Calculations on rhombohedral Cd4MgS2Se3 [#160] with GGA-PBEsol yield a ΔHf of -0.72 eV/atom.

With vdW-DF3-opt2, we obtain for C5H4N2Se2 [P21/m] a ΔHf of 0.12 eV/atom.

Calculations on In2SSe2 [R3m] with r2SCAN+rVV10 (remark: doubtful: it includes the strain energy of another functional's geometry) yield a ΔHf of -0.69 eV/atom.

With HSE, we obtain for hexagonal Ag2Nb3 [#194] a ΔHf of 0.87 eV/atom.